DFT results

RPBE gives interstitial B at the coincidence interface of Si-terminated CoSi2(111) with Si-terminated 3C-SiC(111) (one solute atom per 1.10 nm², matched at 9:13 surface cells, rotated by 13.9°, SiC strained by 1.5% and 1.5%) (remark: the same calculation in r2SCAN missed its lab check; an idealized interface, with no sites tried inside the SiC; it's nearly two separate defects in one place; on the faces it's nearly two separate defects) a Rice-Wang change in the work of separation per solute atom (negative if embrittling) (solute on the CoSi2 fracture surface) of 0.50 eV. RPBE predicts that Ti at the coincidence interface of Ir(111) with Si-terminated 3C-SiC(111) (one solute atom per 0.77 nm², matched at 4:3 surface cells, rotated by 30°, SiC strained by 1.9% and 1.9%) (remark: the same calculation in r2SCAN missed its lab check; an idealized interface, with no sites tried inside the SiC; the conductor would break within itself first; includes a transfer of charge that parted faces wouldn't have) has a Rice-Wang change in the work of separation per solute atom (negative if embrittling) (solute on the SiC fracture surface) of 2.48 eV. RPBE predicts that Mn substituting for Mo at the (211) twin boundary in C11b MoSi2 (one solute atom per 0.85 nm²) (remark: not checked against measurements) has a Rice-Wang change in the work of separation per solute atom (negative if embrittling) (solute at its most stable site on either fracture surface) of -0.64 eV. r²SCAN gives interfacial La in the Cu(111)/Si3N4(0001) coincidence interface (beta polymorph of Si3N4) (A = 0.50 nm² per solute, coincidence lattice of 9:1 surface meshes, azimuthal rotation 0°, Si3N4 strained by -0.3% and -0.3%) (remark: this method missed its lab check; an idealized interface, with no sites tried inside the Si3N4; the conductor would break within itself first; the fracture surfaces are metastable; includes a transfer of charge that parted faces wouldn't have) a Rice-Wang change in the work of separation per solute atom (negative if embrittling) (solute on the Si3N4 fracture surface) of -2.45 eV and a change in the work of separation per area (solute on the Si3N4 fracture surface) of -0.79 J/m². PBEsol predicts that Ge at the Σ3 (112)[1-10] symmetric tilt grain boundary in fcc Ir (one solute atom per 0.72 nm²) (remark: only its sign in r2SCAN was checked against measurements) has a Rice-Wang change in the work of separation per solute atom (negative if embrittling) (solute at its most stable site on either fracture surface) of -2.00 eV. r²SCAN predicts that Rh at the coincidence interface of Cu(111) with Ru(0001) (one solute atom per 0.72 nm², matched at 13:12 surface cells, rotated by 16.1°, Ru strained by -2.7% and -2.7%) (remark: this method missed its lab check; an idealized interface, with no sites tried inside the Ru; the conductor would break within itself first) has a Rice-Wang change in the work of separation per solute atom (negative if embrittling) (solute on the Ru fracture surface) of 1.00 eV and a change in the work of separation per area (solute on the Ru fracture surface) of 0.22 J/m². RPBE predicts that Sc at a Σ = 5 (001) twist boundary in bcc Mo (one solute per 0.99 nm² of boundary area) (remark: only its sign in r2SCAN was checked against measurements) has a Rice-Wang change in the work of separation per solute atom (negative if embrittling) (solute left where the cleavage finds it) of -0.95 eV. PBEsol gives Mn substituted on the Co sublattice at the Si-terminated CoSi2(111) ‖ Ru(0001) coincidence interface (A = 0.86 nm² per solute, coincidence lattice of 7:13 surface meshes, azimuthal rotation 5.2°, Ru strained by 2% and 2%) (remark: the same calculation in r2SCAN missed its lab check; an idealized interface, with no sites tried inside the Ru; the conductor would break within itself first) a Rice-Wang change in the work of separation per solute atom (negative if embrittling) (solute on the Ru fracture surface) of 1.87 eV. RPBE predicts that Ga at the Mo(110)/TiN(001) coincidence interface (A = 0.84 nm² per solute, coincidence lattice of 12:10 surface meshes, azimuthal rotation 26.2°, TiN strained by -1.9% and -4.1%) (remark: the same calculation in r2SCAN missed its lab check; an idealized interface, with no sites tried inside the TiN; the fracture surfaces are metastable) has a Rice-Wang change in the work of separation per solute atom (negative if embrittling) (solute on the TiN fracture surface) of 1.47 eV. r²SCAN predicts that W (bcc) sigma-5 (210)[001] symmetric tilt boundary containing Cl (one solute per 0.90 nm² of boundary area) (remark: only its sign was checked against measurements; the fracture surfaces are metastable) has a Rice-Wang change in the work of separation per solute atom (negative if embrittling) (solute left where the cleavage finds it) of -4.42 eV and a change in the work of separation per area (solute left where the cleavage finds it) of -0.79 J/m². PBEsol predicts that interstitial O at the coincidence interface of RuAl(110) with O-terminated α-quartz SiO2(0001) (A = 1.26 nm² per solute, coincidence lattice of 10:6 surface meshes, azimuthal rotation 0°, SiO2 strained by 1.1% and -1%) (remark: the same calculation in r2SCAN missed its lab check; an idealized interface, with no sites tried inside the SiO2; the partner has distorted; the interface was relaxed in a higher electronic state; the conductor would break within itself first; the fracture surfaces are metastable; the bare oxygen-rich face may have a lower form) has a Rice-Wang change in the work of separation per solute atom (negative if embrittling) (solute on the RuAl fracture surface) of -0.81 eV. RPBE predicts that P at the coincidence interface of Mo(110) with N-terminated wurtzite AlN(000-1) (one solute atom per 0.84 nm², matched at 6:5 surface cells, rotated by 19.5°, AlN strained by 1.4% and -0.6%) (remark: the same calculation in r2SCAN missed its lab check; an idealized interface, with no sites tried inside the AlN) has a Rice-Wang change in the work of separation per solute atom (negative if embrittling) (solute on the Mo fracture surface) of -0.85 eV.